monoclinic PtPd3Ag2 (P21/m, #11) by GGA-PBEsol => bulk modulus 185 GPa
MgTl2ZnF6 (Fm-3m), Au substituting for Zn, 1 in 4 by B3PW91 => net spin moment of the cell 1 μB
tetragonal AgInGeS4 (I-4, #82), tin-on-indium substitution (Sn_In), sublattice concentration 1/5 by r²SCAN => net spin moment of the cell 1 μB, largest spin moment on one atom 0.175 μB
Cd3Hg2S3Se2 (C2), (100) surface, 14.1 Å film by GGA-PBEsol => electron affinity 5.07 eV